Simulation summary

PET-OMat-S (machine-learned potential) run on In2PAs [#115], +2% biaxial strain in the (100) plane, other dimensions held (remark: without LO-TO splitting) finished: ω_max(Γ) = 268 cm⁻¹